Relaxed structures from a DFT study of an O vacancy near the interface of Al2O3 on As-terminated In0.5Ga0.5As(001)

They can include metastable forms and reference structures, such as a clean host or a free molecule. Learned potentials proposed many of the starting structures, and made any amorphous part.

A periodic cell (Al58As56Ga24H4In24O80, charge +2), relaxed in r2SCAN:
246
Lattice="11.849 0 0 0 11.7451 0 -0.5169 -0.4714 31.2563" pbc="T T T"
As 8.03 2.124 0.187
As 4.17 4.762 0.167
As 0.601 6.558 0.247
As 8.331 7.806 0.16
As 0.882 0.722 0.297
As 10.636 4.849 0.294
H 5.247 5.82 0.353
As 9.75 9.813 0.578
As 3.746 9.509 0.929
In 6.247 8.957 1.316
In -0.022 2.858 1.554
In 5.724 3.043 1.603
Ga 8.635 0.122 1.687
Ga 2.494 5.809 1.663
Ga 9.1 5.986 1.819
In 11.756 8.619 1.808
Ga 2.567 11.644 1.83
As 3.893 7.637 2.668
As 4.164 1.426 3.021
As 7.412 4.515 3.002
As 10.095 1.545 3.096
As 1.452 4.264 3.228
As 7.381 10.331 3.204
As 1.278 10.231 3.34
As 10.187 7.362 3.471
In 5.691 0.002 4.635
Ga 2.877 2.881 4.624
Ga 8.688 2.951 4.585
In 5.886 5.869 4.635
Ga 2.74 8.792 4.647
In 11.549 0.073 4.702
Ga 8.758 8.88 4.737
In 11.746 5.731 4.767
As 4.191 4.434 6.039
As 1.468 1.444 6.088
As 7.329 1.474 6.059
As 10.037 4.332 6.142
As 1.472 7.289 6.138
As 7.336 7.413 6.13
As 4.136 10.239 6.097
As 10.075 10.306 6.214
Ga 2.785 -0.041 7.593
Ga 8.673 0.023 7.612
In 5.773 2.941 7.587
In 11.693 2.88 7.603
Ga 2.815 5.84 7.598
Ga 8.694 5.853 7.595
In 11.703 8.772 7.621
In 5.716 8.823 7.651
As 4.162 1.444 9.037
As 1.433 4.382 9.04
As 10.078 1.427 9.059
As 7.339 4.404 9.075
As 4.157 7.278 9.066
As 10.058 7.313 9.058
As 1.442 10.247 9.08
As 7.34 10.291 9.079
Ga 2.786 2.902 10.517
Ga 8.729 2.912 10.513
In 11.632 5.801 10.537
Ga 2.783 8.723 10.537
In 5.754 -0.007 10.586
In 11.664 -0.048 10.555
In 5.712 5.826 10.593
Ga 8.7 8.801 10.556
As 1.398 1.473 11.976
As 7.377 1.498 12.01
As 4.132 4.318 12.05
As 10.083 4.296 12.03
As 1.375 7.265 11.986
As 7.323 7.311 12.004
As 4.195 10.151 11.968
As 10.09 10.239 12.039
Ga 2.794 -0.081 13.296
Ga 8.663 5.783 13.413
Ga 8.761 0.05 13.478
Ga 2.672 5.752 13.474
In -0.184 8.72 13.523
In -0.17 2.864 13.597
In 5.794 2.911 13.568
In 5.757 8.725 13.59
As 4.14 1.303 14.788
As 1.443 10.317 14.815
As 4.016 7.188 14.919
As 9.98 7.195 14.886
As 7.42 10.336 14.89
As 10.129 1.399 15.134
As 1.388 4.321 15.126
As 7.323 4.479 15.061
Ga 8.789 8.839 16.323
Ga 2.853 8.912 16.284
In 5.627 -0.146 16.377
Ga 2.778 2.592 16.397
Ga 8.694 2.97 16.476
In 11.525 5.825 16.508
In -0.086 -0.177 16.611
In 5.503 5.77 16.575
As 0.765 8.02 17.504
As 6.597 8.004 17.515
H 8.42 0.357 17.741
As 2.126 0.643 17.782
As 7.314 1.398 17.773
As 4.545 3.558 17.753
As 10.653 9.516 17.933
As 4.695 9.642 17.88
As 9.993 4.498 18.246
H 1.106 7.75 18.956
Al 2.976 3.9 19.459
O 9.558 -0.289 19.788
O 1.371 4.602 19.783
O 6.848 5.86 19.825
Al -0.194 3.681 19.876
Al 6.896 7.792 19.912
O -0.031 1.891 19.986
Al 8.608 5.668 19.97
Al 1.549 0.989 20.101
Al 7.413 1.715 20.217
O 6.91 9.547 20.252
O 4.431 0.272 20.356
O 8.762 7.44 20.396
Al 10.354 1.021 20.51
O 9.095 2.307 20.497
O 3.777 5.098 20.6
Al 8.286 10.618 20.557
Al 5.568 10.75 20.604
O 2.706 2.443 20.722
O 6.014 2.753 20.706
Al 4.449 1.879 20.808
O 7.057 0.12 20.937
Al 5.436 5.686 20.873
Al 2.09 5.758 21.093
O 5.409 7.457 21.078
O 1.154 -0.207 21.299
O 2.593 7.436 21.489
O 11.105 3.785 21.609
O 8.68 4.907 21.599
O 0.358 6.329 21.647
Al 9.867 8.188 21.642
O -0.29 8.832 21.921
O 9.138 9.813 21.9
Al 9.271 3.277 22.004
Al 4.104 8.242 22.008
O 4.709 9.962 22.049
O 10.441 0.752 22.308
O 6.18 5.069 22.409
Al 0.692 10.329 22.412
Al 6.132 3.274 22.468
O 1.918 4.629 22.526
Al 1.055 7.749 22.513
O 7.725 2.439 22.583
O 4.394 2.511 22.556
Al 0.125 4.924 22.647
Al 2.661 3.063 22.756
Al 7.864 5.858 22.914
O 9.362 7.067 22.951
O 1.916 9.3 23.163
Al 9.758 10.861 23.18
Al 11.294 1.87 23.406
O 1.178 2.277 23.412
Al 4.738 10.871 23.611
O 9.977 3.028 23.686
O 4.159 7.709 23.742
O 11.431 10.773 23.818
O 5.895 0.531 23.928
O 8.421 -0.074 23.951
Al 7.461 1.419 24.012
O 3.491 0.421 24.13
O 7.17 7.162 24.101
O 1.274 7.125 24.202
O 6.116 3 24.32
O 11.421 5.09 24.328
O 8.141 4.851 24.392
O 6.132 9.689 24.418
Al 4.618 1.832 24.465
Al 8.904 7.667 24.55
O 3.2 3.207 24.636
Al 5.675 7.875 24.615
Al 2.606 8.415 24.636
O 9.08 9.388 24.615
Al 9.823 4.402 24.877
O 3.799 9.919 24.946
Al 7.707 10.392 24.966
Al 6.434 4.596 25.141
O -0.292 1.473 25.181
Al 1.511 2.416 25.238
Al -0.164 -0.314 25.427
Al 0.905 5.747 25.415
Al 2.945 -0.355 25.692
O 8.05 1.645 25.739
Al 3.794 4.552 25.795
O 9.656 6.801 25.839
O 2.617 5.823 25.97
O 1.308 10.684 25.982
O 0.995 3.788 26.209
Al 5.279 9.93 26.171
O 2.398 1.269 26.272
O 4.982 1.829 26.297
Al 9.769 1.687 26.419
O 9.893 3.535 26.391
O 5.418 8.145 26.379
O 2.263 8.369 26.407
O 10.288 -0.103 26.501
O 7.021 10.477 26.598
Al 6.658 2.202 26.695
O 6.856 3.97 26.746
O 0.354 6.516 27.023
O 4.208 11.048 27.046
Al 10.639 7.454 27.107
O 11.165 9.135 27.224
Al 1.133 9.453 27.391
Al 3.534 1.894 27.535
O 3.465 3.703 27.467
Al 2.278 6.863 27.488
Al 1.227 3.611 27.982
Al 10.584 10.688 27.978
Al 5.257 7.543 28.062
Al 9.799 3.767 28.186
O 3.95 6.387 28.224
O 7.019 1.776 28.348
O 9.622 1.97 28.264
Al 6.818 4.755 28.317
O 8.308 8.521 28.258
Al 7.596 10.097 28.295
O 6.642 6.501 28.425
O 0.432 10.976 28.451
O 1.822 1.999 28.623
O -0.399 4.138 28.611
O 8.521 4.876 28.709
O 1.814 5.238 28.689
O 10.295 6.772 28.706
O 1.723 8.274 28.745
O 9.028 11.134 28.749
Al 4.623 11.087 28.811
Al 3.717 4.76 28.942
Al 8.44 6.891 28.947
O 4.549 8.939 28.892
O 4.439 1.223 28.958
Al 0.017 5.84 29.011
Al 8.403 1.019 29.192
O 5.512 3.923 29.171
O 6.318 10.867 29.168
Al 1.495 0.356 29.413
O 2.908 10.866 29.466
Al 5.791 2.161 29.601
Al 2.978 9.06 29.709
H 9.66 9.525 30.405

A periodic cell (Al58As56Ga24H4In24O80, charge +2), relaxed in r2SCAN:
246
Lattice="11.849 0 0 0 11.7451 0 -0.5169 -0.4714 31.2563" pbc="T T T"
As 7.939 2.046 0.169
As 4.137 4.722 0.186
As 0.601 6.513 0.227
As 8.296 7.789 0.19
As 0.922 0.66 0.321
As 10.627 4.806 0.304
H 5.223 5.767 0.382
As 9.732 9.781 0.604
As 3.739 9.473 0.955
In 6.213 8.882 1.414
In -0.025 2.804 1.554
In 5.705 2.97 1.593
Ga 8.583 0.079 1.721
Ga 2.468 5.756 1.676
Ga 9.09 5.93 1.836
In 11.756 8.563 1.803
Ga 2.57 11.597 1.885
As 3.871 7.586 2.688
As 7.381 4.472 2.996
As 4.15 1.395 3.053
As 10.069 1.51 3.087
As 1.423 4.221 3.243
As 7.368 10.288 3.251
As 1.259 10.177 3.358
As 10.172 7.33 3.471
Ga 2.858 2.853 4.643
Ga 8.67 2.928 4.583
In 5.871 5.838 4.634
In 5.674 -0.023 4.666
In 11.531 0.041 4.701
Ga 2.728 8.756 4.671
In 11.726 5.7 4.777
Ga 8.756 8.839 4.766
As 4.178 4.41 6.044
As 1.445 1.414 6.092
As 7.322 1.453 6.067
As 10.017 4.303 6.146
As 1.455 7.254 6.149
As 7.319 7.378 6.136
As 4.117 10.211 6.112
As 10.067 10.281 6.226
Ga 2.766 -0.064 7.602
Ga 8.664 0.002 7.62
In 5.763 2.922 7.593
In 11.679 2.857 7.607
Ga 2.804 5.815 7.608
Ga 8.679 5.827 7.602
In 11.696 8.748 7.633
In 5.707 8.798 7.66
As 4.146 1.426 9.035
As 1.419 4.361 9.041
As 10.066 1.41 9.063
As 7.324 4.388 9.081
As 4.142 7.26 9.07
As 10.043 7.293 9.058
As 1.428 10.229 9.088
As 7.326 10.274 9.08
Ga 2.776 2.887 10.518
Ga 8.72 2.899 10.515
In 11.622 5.787 10.538
Ga 2.773 8.71 10.543
In 11.652 -0.06 10.561
In 5.742 -0.019 10.587
In 5.701 5.815 10.599
Ga 8.689 8.788 10.557
As 1.385 1.465 11.975
As 7.365 1.49 12.005
As 4.12 4.305 12.046
As 10.073 4.285 12.028
As 1.361 7.255 11.982
As 7.311 7.306 12.003
As 4.183 10.144 11.969
As 10.074 10.229 12.037
Ga 2.784 -0.082 13.295
Ga 8.658 5.779 13.408
Ga 8.75 0.047 13.476
Ga 2.662 5.744 13.465
In -0.196 8.715 13.519
In -0.179 2.859 13.6
In 5.792 2.91 13.565
In 5.75 8.725 13.592
As 4.131 1.311 14.776
As 1.425 10.317 14.804
As 4.005 7.183 14.901
As 9.968 7.195 14.881
As 7.408 10.344 14.889
As 10.115 1.399 15.133
As 1.378 4.325 15.118
As 7.319 4.484 15.054
Ga 8.771 8.838 16.317
Ga 2.847 8.915 16.258
In 5.602 -0.143 16.372
Ga 2.776 2.607 16.386
Ga 8.688 2.981 16.475
In 11.516 5.83 16.505
In -0.098 -0.177 16.609
In 5.5 5.784 16.565
As 0.761 8.023 17.49
As 6.579 8.018 17.501
H 8.389 0.378 17.73
As 4.545 3.585 17.738
As 2.114 0.664 17.754
As 7.287 1.422 17.765
As 10.645 9.513 17.923
As 4.664 9.644 17.853
As 9.993 4.516 18.255
H 1.105 7.754 18.941
Al 3.003 3.962 19.454
O 9.56 -0.23 19.696
O 1.396 4.659 19.8
O 6.854 5.897 19.804
Al -0.18 3.758 19.905
Al 6.899 7.839 19.902
O -0.031 1.964 19.985
Al 8.607 5.701 19.966
Al 1.56 1.073 20.058
Al 7.411 1.75 20.202
O 6.922 9.61 20.189
O 4.504 0.342 20.342
O 8.769 7.475 20.367
Al 10.356 1.055 20.463
O 9.085 2.331 20.548
Al 8.317 10.659 20.499
O 3.813 5.127 20.616
Al 5.61 10.805 20.639
O 2.73 2.494 20.671
Al 4.474 1.94 20.829
O 6.051 2.794 20.763
Al 5.469 5.745 20.887
O 7.116 0.162 20.962
Al 2.125 5.79 21.12
O 5.437 7.513 21.079
O 1.205 -0.127 21.248
O 2.645 7.453 21.498
O 11.121 3.863 21.637
O 8.72 4.966 21.603
Al 9.928 8.227 21.554
O 0.386 6.368 21.677
O -0.229 8.908 21.759
O 9.166 9.831 21.822
Al 9.296 3.334 22.023
O 4.733 10.011 22.035
Al 4.156 8.278 22.075
O 10.482 0.679 22.23
Al 0.748 10.382 22.32
O 6.251 5.162 22.411
Al 1.079 7.846 22.417
Al 6.129 3.367 22.523
O 4.356 2.624 22.551
O 1.935 4.689 22.564
O 7.75 2.598 22.702
Al 2.637 3.111 22.719
Al 0.151 4.979 22.711
Al 7.971 5.947 22.938
O 9.518 7.11 22.904
O 2.01 9.366 23.033
Al 9.795 10.829 23.133
Al 11.371 1.763 23.31
O 1.215 2.241 23.279
Al 4.792 10.961 23.578
O 5.869 0.758 23.717
O 10.069 2.92 23.673
O -0.375 10.7 23.749
O 4.174 7.645 23.788
O 8.491 -0.036 23.932
Al 7.489 1.398 23.951
O 7.325 7.316 24.083
O 3.514 0.447 24.173
O 1.067 7.426 24.179
Al 4.602 1.925 24.439
O 5.977 3.225 24.363
O 8.307 4.908 24.432
O 11.419 5.087 24.42
O 6.149 10.028 24.361
Al 9.088 7.742 24.492
O 9.209 9.469 24.51
Al 2.615 8.499 24.59
O 3.082 3.144 24.65
Al 5.611 7.073 24.766
Al 9.893 4.202 24.883
O 3.797 9.891 24.877
Al 7.77 10.371 24.887
O -0.093 1.288 25.011
Al 6.535 4.742 25.124
Al 1.525 2.082 25.164
Al 0.366 6.396 25.444
Al -0.148 11.318 25.372
O 7.912 1.611 25.737
O 10.163 7.087 25.741
Al 3.032 11.307 25.713
O 2.148 5.853 25.942
Al 2.684 4.245 25.994
Al 5.365 9.777 25.97
O 1.334 10.614 25.957
O 4.931 1.78 26.256
O 5.405 8.034 26.335
O 2.438 1.109 26.368
O 1.133 3.383 26.356
O 9.85 3.374 26.442
O 2.245 8.359 26.379
O 10.354 -0.045 26.515
Al 9.532 1.579 26.549
O 7.191 10.197 26.543
Al 6.54 2.268 26.66
O 6.713 4.031 26.732
O 4.387 10.903 26.987
O 0.267 6.671 27.308
Al 10.362 7.687 27.411
O 11.193 9.241 27.399
Al 1.179 9.482 27.427
Al 3.557 1.849 27.54
O 3.499 3.668 27.467
Al 2.178 6.915 27.477
Al 5.192 7.498 28.023
O 8.586 8.28 28.065
Al 10.729 10.844 28.055
Al 1.082 3.387 28.15
O 3.827 6.382 28.201
Al 7.805 9.882 28.157
O 9.389 1.804 28.343
O 6.9 1.858 28.323
Al 9.656 3.593 28.291
Al 6.699 4.742 28.321
O 6.59 6.499 28.472
O 0.589 11.05 28.469
O 11.325 4.006 28.628
O 8.401 4.772 28.738
O 1.73 5.02 28.726
Al 4.797 11.022 28.728
O 9.107 10.984 28.739
O 1.903 1.934 28.755
O 10.2 6.608 28.832
O 1.844 8.35 28.756
O 4.482 1.152 28.924
Al 3.603 4.735 28.943
O 4.725 8.95 28.938
Al -0.048 5.741 28.963
Al 8.396 6.713 29.048
O 6.617 10.954 29.002
Al 8.008 0.675 29.143
O 5.409 3.951 29.208
Al 1.663 0.303 29.512
O 3.087 10.849 29.493
Al 5.716 2.21 29.621
Al 3.114 9.067 29.734
H 9.638 9.501 30.432

A periodic cell (Al58As56Ga24H4In24O80, charge +2), relaxed in r2SCAN:
246
Lattice="11.849 0 0 0 11.7451 0 -0.5169 -0.4714 31.2563" pbc="T T T"
As 8.076 2.087 0.186
As 4.16 4.744 0.165
As 8.324 7.771 0.173
As 0.851 0.661 0.281
As 10.593 4.823 0.327
H 5.231 5.809 0.333
As 0.571 6.526 0.298
As 9.751 9.775 0.576
As 3.717 9.436 0.949
In 6.247 9.007 1.216
In 11.803 2.811 1.544
In 5.711 3.021 1.597
Ga 8.642 0.094 1.682
Ga 2.48 5.768 1.679
In 11.731 8.597 1.839
Ga 2.545 11.606 1.824
Ga 9.066 5.952 1.852
As 3.858 7.581 2.715
As 4.141 1.401 2.998
As 7.378 4.493 3.007
As 10.08 1.519 3.099
As 1.423 4.219 3.218
As 7.357 10.311 3.169
As 1.259 10.212 3.348
As 10.157 7.339 3.485
In 5.802 5.919 4.546
In 5.668 -0.023 4.607
Ga 2.86 2.86 4.616
Ga 8.662 2.929 4.575
In 11.532 0.056 4.703
Ga 2.707 8.767 4.656
Ga 8.721 8.864 4.725
In 11.726 5.699 4.757
As 7.299 1.453 6.035
As 4.174 4.434 5.998
As 1.453 1.426 6.075
As 10.01 4.31 6.125
As 1.436 7.266 6.131
As 7.294 7.389 6.09
As 4.114 10.223 6.077
As 10.042 10.29 6.194
In 5.75 2.94 7.548
Ga 2.768 -0.056 7.573
Ga 8.646 0.01 7.588
In 11.673 2.863 7.581
Ga 2.795 5.82 7.571
Ga 8.66 5.841 7.558
In 5.696 8.806 7.624
In 11.669 8.758 7.603
As 4.142 1.44 9
As 10.054 1.413 9.027
As 1.414 4.368 9.008
As 7.314 4.396 9.041
As 4.133 7.264 9.032
As 10.022 7.299 9.024
As 1.416 10.235 9.049
As 7.314 10.278 9.048
In 11.644 -0.054 10.524
In 5.733 -0.01 10.547
Ga 2.767 2.892 10.484
Ga 8.709 2.905 10.472
In 11.609 5.791 10.492
Ga 2.759 8.71 10.499
Ga 8.672 8.792 10.523
In 5.689 5.818 10.561
As 1.376 1.471 11.94
As 1.354 7.249 11.937
As 4.171 10.147 11.918
As 7.354 1.497 11.964
As 4.114 4.306 12.012
As 10.067 4.286 11.984
As 7.299 7.303 11.969
As 10.061 10.235 11.995
Ga 2.776 -0.085 13.248
Ga 8.736 0.054 13.432
Ga 2.654 5.74 13.429
Ga 8.649 5.769 13.365
In 5.782 2.909 13.532
In -0.211 8.707 13.459
In 5.731 8.727 13.544
In -0.185 2.871 13.563
As 4.128 1.298 14.737
As 1.408 10.307 14.738
As 9.957 7.193 14.826
As 7.394 10.344 14.839
As 3.987 7.192 14.86
As 7.312 4.482 15.019
As 10.097 1.412 15.087
As 1.377 4.321 15.091
Ga 2.833 8.931 16.213
In 5.593 -0.162 16.337
Ga 8.752 8.832 16.254
Ga 2.778 2.579 16.358
In -0.123 -0.184 16.526
Ga 8.679 2.985 16.453
In 5.489 5.795 16.512
In 11.516 5.849 16.452
As 6.574 8.025 17.472
As 0.73 8.053 17.453
H 8.42 0.347 17.726
As 2.09 0.6 17.685
As 4.574 3.583 17.663
As 7.305 1.383 17.752
As 4.644 9.635 17.817
As 10.602 9.533 17.851
As 9.987 4.561 18.216
H 1.055 7.777 18.908
Al 3.021 3.929 19.378
O 1.429 4.676 19.721
O 6.897 5.917 19.749
O 9.642 -0.201 19.821
Al -0.152 3.8 19.809
O -0.028 2.01 19.893
Al 6.932 7.857 19.874
Al 1.525 1.052 19.976
Al 8.645 5.748 19.965
Al 7.406 1.746 20.18
O 6.961 9.631 20.186
O 4.543 0.278 20.358
O 8.784 7.526 20.407
Al 10.366 1.185 20.462
O 2.745 2.425 20.454
O 9.046 2.401 20.547
O 3.83 5.135 20.511
Al 8.359 10.664 20.512
Al 5.669 10.796 20.717
Al 4.418 1.883 20.809
O 6.019 2.724 20.765
Al 5.48 5.733 20.781
O 7.181 0.172 21.031
Al 2.176 5.804 21.033
O 5.49 7.498 21.06
O 1.079 -0.098 21.221
O 11.144 3.885 21.542
O 2.699 7.468 21.462
O 8.689 5.007 21.598
O 0.442 6.39 21.594
Al 9.831 8.246 21.726
O -0.287 8.872 21.865
O 9.152 9.906 21.931
Al 9.309 3.41 22.04
Al 4.224 8.234 22.085
O 4.799 9.966 22.083
O 10.438 0.954 22.293
O 6.171 5.106 22.315
Al 0.716 10.387 22.319
Al 1.131 7.847 22.387
O 4.283 2.585 22.519
Al 6.07 3.332 22.488
O 1.97 4.673 22.478
Al 0.191 4.989 22.588
O 7.764 2.612 22.752
Al 7.763 5.89 22.915
Al 2.675 3.181 22.957
O 9.203 7.154 23.009
O 1.977 9.399 23.029
Al 9.845 11.119 22.987
Al 11.329 2.002 23.443
O 1.219 2.309 23.526
O 5.886 0.724 23.649
Al 4.821 10.908 23.628
O 10.128 3.244 23.688
O 11.421 10.813 23.718
Al 7.522 1.244 23.817
O 4.141 7.631 23.793
O 8.557 -0.142 24.069
O 1.288 7.326 24.111
O 3.56 0.43 24.186
O 7 6.991 24.244
O 5.901 3.242 24.3
O 8.343 4.862 24.322
O -0.234 5.2 24.302
Al 4.64 1.872 24.451
O 6.181 10.045 24.466
Al 2.642 8.514 24.575
O 3.209 3.245 24.736
Al 8.701 7.514 24.685
Al 5.327 6.852 24.935
O 3.79 9.893 24.881
Al 10.031 4.686 24.958
O 9.024 9.142 25.018
O 11.401 1.423 25.148
Al 7.325 3.763 25.149
Al 7.793 10.3 25.105
Al 1.597 2.387 25.349
Al 0.902 6.113 25.318
Al -0.217 -0.372 25.376
O 7.927 1.915 25.528
Al 2.99 11.329 25.707
Al 3.84 4.668 25.826
O 9.711 6.527 25.798
O 1.283 10.641 25.911
O 2.453 5.725 26.002
Al 5.325 9.778 26.045
O 2.417 1.174 26.341
O 4.974 1.699 26.264
Al 9.9 1.721 26.334
O 0.84 3.478 26.402
O 9.812 3.598 26.351
O 5.37 8.018 26.388
O 2.245 8.318 26.368
O 10.252 -0.136 26.495
O 7.048 10.423 26.708
Al 6.578 2.004 26.793
O 6.787 3.814 26.798
O 0.302 6.561 26.98
O 4.252 10.874 27.022
Al 10.55 7.411 27.121
O 11.136 9.085 27.216
Al 1.111 9.405 27.344
O 3.573 3.681 27.443
Al 2.202 6.821 27.502
Al 3.537 1.87 27.571
Al 10.584 10.641 27.955
Al 1.093 3.491 28.101
Al 5.187 7.478 28.082
O 9.608 1.944 28.166
Al 9.735 3.753 28.162
O 3.86 6.33 28.239
O 8.343 8.408 28.241
Al 6.741 4.688 28.332
O 7.045 1.562 28.37
Al 7.606 9.992 28.355
O 0.441 10.94 28.408
O 6.565 6.431 28.478
O 1.872 1.961 28.714
O 11.349 4.08 28.713
O 8.452 4.832 28.7
O 1.731 5.138 28.712
O 10.26 6.682 28.713
O 1.68 8.23 28.726
Al 4.642 10.928 28.784
O 9.059 11.051 28.788
O 4.477 1.11 28.92
Al 3.632 4.697 28.944
O 4.5 8.852 28.944
Al 8.393 6.802 28.988
Al -0.044 5.772 29.103
Al 8.491 0.95 29.202
O 5.533 3.779 29.219
O 6.313 10.696 29.272
Al 1.512 0.282 29.418
O 2.904 10.799 29.466
Al 5.814 2.024 29.631
Al 2.922 9 29.721
H 9.691 9.461 30.411

A periodic cell (Al58As56Ga24H4In24O80, charge +1, net moment 1 μB), relaxed in r2SCAN:
246
Lattice="11.849 0 0 0 11.7451 0 -0.5169 -0.4714 31.2563" pbc="T T T"
As 7.962 2.044 0.192
As 4.146 4.691 0.203
As 8.191 7.758 0.243
As 0.918 0.652 0.29
As 10.651 4.795 0.313
As 0.656 6.481 0.264
H 5.238 5.732 0.398
As 9.673 9.717 0.631
As 3.663 9.509 0.764
In 5.992 8.767 1.543
In 11.804 2.759 1.556
In 5.737 2.942 1.642
Ga 8.562 0.019 1.73
Ga 2.535 5.715 1.774
Ga 9.065 5.902 1.832
In 11.759 8.533 1.802
Ga 2.612 11.539 1.794
As 4.139 1.35 3.047
As 4.071 7.288 3.019
As 10.077 1.426 3.102
As 7.389 4.439 3.061
As 7.322 10.221 3.245
As 1.41 4.148 3.262
As 1.336 10.105 3.33
As 10.168 7.292 3.47
Ga 8.679 2.87 4.579
In 5.717 5.809 4.586
In 5.666 -0.066 4.665
Ga 2.848 2.785 4.67
Ga 2.787 8.664 4.69
In 11.565 11.663 4.674
In 11.722 5.659 4.773
Ga 8.709 8.764 4.768
As 1.429 1.333 6.101
As 7.325 1.398 6.074
As 4.179 4.298 6.102
As 10.02 4.253 6.15
As 7.282 7.265 6.117
As 4.124 10.167 6.136
As 1.45 7.202 6.167
As 10.05 10.21 6.214
Ga 8.667 -0.057 7.609
In 5.764 2.839 7.617
In 11.677 2.801 7.597
Ga 2.801 5.739 7.606
Ga 8.662 5.777 7.586
In 5.726 8.727 7.644
In 11.678 8.688 7.63
Ga 2.76 11.623 7.614
As 4.141 1.358 9.063
As 10.06 1.361 9.062
As 1.409 4.301 9.053
As 7.323 4.333 9.087
As 4.136 7.209 9.064
As 10.029 7.234 9.064
As 1.414 10.168 9.094
As 7.327 10.217 9.08
Ga 2.773 2.837 10.523
Ga 8.718 2.853 10.512
In 11.615 5.736 10.534
Ga 2.769 8.656 10.538
In 5.744 -0.085 10.592
In 11.65 -0.105 10.554
In 5.698 5.77 10.587
Ga 8.687 8.739 10.553
As 1.378 1.419 11.982
As 7.361 1.444 12.005
As 10.068 4.241 12.035
As 4.117 4.267 12.048
As 1.355 7.206 11.985
As 7.302 7.262 12.004
As 4.174 10.092 11.978
As 10.07 10.19 12.037
Ga 2.782 -0.122 13.298
Ga 8.653 5.742 13.403
Ga 8.75 0.012 13.472
Ga 2.661 5.704 13.467
In -0.196 8.68 13.509
In -0.179 2.822 13.6
In 5.791 2.873 13.558
In 5.745 8.682 13.594
As 4.128 1.281 14.779
As 1.417 10.284 14.808
As 3.997 7.146 14.912
As 9.963 7.166 14.873
As 7.405 10.312 14.885
As 10.111 1.368 15.137
As 1.375 4.289 15.124
As 7.313 4.452 15.054
Ga 8.769 8.81 16.308
Ga 2.843 8.888 16.259
In 5.606 -0.17 16.368
Ga 2.771 2.572 16.392
Ga 8.686 2.954 16.471
In 11.515 5.811 16.494
In -0.103 -0.203 16.612
In 5.504 5.757 16.569
As 0.751 8.002 17.496
As 6.574 8.004 17.496
H 8.392 0.358 17.739
As 4.54 3.557 17.747
As 2.106 0.636 17.765
As 7.29 1.401 17.771
As 10.633 9.49 17.921
As 4.655 9.625 17.851
As 9.985 4.521 18.253
H 1.082 7.719 18.949
Al 2.996 3.975 19.447
O 9.585 -0.201 19.71
O 1.394 4.679 19.791
O 6.861 5.914 19.793
Al -0.184 3.783 19.903
Al 6.906 7.861 19.894
O -0.026 1.994 19.987
Al 8.612 5.723 19.959
Al 1.553 1.087 20.059
Al 7.43 1.768 20.205
O 6.935 9.636 20.174
O 4.52 0.362 20.333
O 8.767 7.497 20.375
Al 10.368 1.087 20.485
Al 8.334 10.683 20.494
O 9.096 2.363 20.552
O 3.81 5.152 20.594
Al 5.63 10.832 20.642
O 2.726 2.509 20.667
O 6.069 2.81 20.749
Al 4.484 1.968 20.801
Al 5.468 5.763 20.865
O 7.133 0.181 20.967
Al 2.127 5.817 21.104
O 5.439 7.533 21.056
O 1.181 -0.106 21.252
O 2.649 7.486 21.468
O 11.127 3.893 21.638
O 8.721 4.991 21.594
Al 9.912 8.25 21.582
O 0.392 6.394 21.659
O -0.241 8.926 21.775
O 9.168 9.866 21.827
Al 9.302 3.367 22.035
O 4.748 10.034 22.032
Al 4.165 8.303 22.051
O 10.477 0.739 22.258
Al 0.726 10.409 22.331
O 6.239 5.173 22.384
Al 1.09 7.873 22.397
O 4.366 2.651 22.527
Al 6.135 3.382 22.509
O 1.943 4.718 22.553
O 7.762 2.62 22.698
Al 2.648 3.135 22.703
Al 0.155 5.014 22.705
Al 7.945 5.969 22.914
O 9.487 7.137 22.924
O 1.997 9.396 23.027
Al 9.778 10.858 23.155
Al 11.364 1.828 23.335
O 1.218 2.285 23.285
Al 4.806 10.99 23.576
O 5.878 0.79 23.71
O 10.082 3.009 23.697
O 4.162 7.669 23.757
O -0.387 10.737 23.759
O 8.497 0.018 23.96
Al 7.487 1.451 23.974
O 7.244 7.341 24
O 1.138 7.403 24.144
O 3.526 0.475 24.162
Al 4.618 1.948 24.439
O 5.993 3.242 24.351
O 8.281 4.935 24.405
O -0.398 5.155 24.43
O 6.164 10.077 24.366
Al 8.97 7.768 24.5
O 9.179 9.495 24.487
O 3.117 3.166 24.635
Al 2.632 8.53 24.568
Al 5.577 7.078 24.74
Al 9.888 4.312 24.913
O 3.803 9.915 24.863
Al 7.776 10.427 24.915
O -0.082 1.34 25.028
Al 6.537 4.765 25.119
Al 1.54 2.13 25.162
Al -0.145 -0.379 25.378
Al 0.606 6.318 25.419
Al 3.045 11.341 25.703
O 7.908 1.656 25.758
O 9.789 7.041 25.84
O 2.303 5.87 25.94
O 1.343 10.648 25.937
Al 2.788 4.248 26.002
Al 5.377 9.797 25.963
O 4.936 1.837 26.261
O 1.184 3.46 26.332
O 5.4 8.047 26.299
O 2.234 8.364 26.346
O 2.45 1.149 26.357
O 9.855 3.433 26.45
O 10.333 -0.008 26.494
Al 9.536 1.636 26.558
O 7.197 10.194 26.56
Al 6.543 2.313 26.691
O 6.719 4.076 26.736
O 4.431 10.98 26.932
O 0.255 6.66 27.192
O 11.159 9.246 27.326
Al 10.295 7.696 27.377
Al 1.15 9.489 27.381
O 3.519 3.692 27.511
Al 2.206 6.935 27.499
Al 3.559 1.872 27.56
Al 5.223 7.541 28.006
Al 10.692 10.843 28.02
Al 1.115 3.459 28.13
O 3.863 6.429 28.221
O 8.575 8.342 28.177
Al 7.787 9.925 28.197
O 9.406 1.855 28.348
Al 9.681 3.642 28.313
Al 6.729 4.793 28.326
O 6.916 1.924 28.351
O 0.54 11.062 28.423
O 6.613 6.545 28.463
O 11.358 4.057 28.617
O 1.887 1.975 28.725
O 1.754 5.121 28.684
O 1.824 8.369 28.708
O 9.1 11.031 28.738
Al 4.805 11.084 28.685
O 8.426 4.82 28.756
O 10.234 6.668 28.846
O 4.73 9.029 28.843
O 4.504 1.207 28.933
Al 3.646 4.786 28.974
Al -0.036 5.793 28.963
O 6.611 11.024 28.998
Al 8.411 6.76 29.112
Al 8.019 0.726 29.162
O 5.439 4.012 29.224
O 3.043 10.919 29.306
Al 1.616 0.33 29.455
Al 3.108 9.154 29.642
Al 5.728 2.265 29.658
H 9.547 9.454 30.45
